First-principles data

Crystal & Symmetry & Functional & Remark & Result \\
\hline
TaMn2Fe6 & Cmc21 & r2SCAN meta-GGA & - & ρ 8.87 g cm⁻³; cohesion energy 4.72 eV atom⁻¹; DOS(EF) 0.57 per eV per atom \\
BaY₂Mg₂C₃ & P1̄ & r2SCAN meta-GGA & the magnetic order is undecided & net spin moment 0.02 μB/atom \\
Ni₆AlSi & P4/mmm & r2SCAN meta-GGA & - & formation energy from the elements -0.43 eV atom⁻¹ \\
ThNI (thorium nitride iodide) & Pmmn & HSE06 hybrid DFT & - & calculated Eg^dir 3.81 eV \\